Calculated properties

low-density a-InGaZnO4 (ρ = 5.24 g/cm³), Zn atom (bonded to 3 O; to 4 O without the defect; 2.56 Å from the defect) at an O vacancy (charge 0; the missing O was bonded to 2 Ga and 1 Zn; nearest metals Ga at 1.6 Å, Ga at 1.7 Å, Zn at 2.6 Å, Ga at 3.3 Å and Zn at 3.5 Å)
functional: r2SCAN
remark: not checked against measurements; a learned potential made the glass; with the core hole its sign may differ
ΔEB(Zn 1s, initial state) with respect to the pristine-film Zn average: 1.45 eV
Zn 1s binding energy shift in the initial-state approximation, relative to the same atom without the defect: 0.80 eV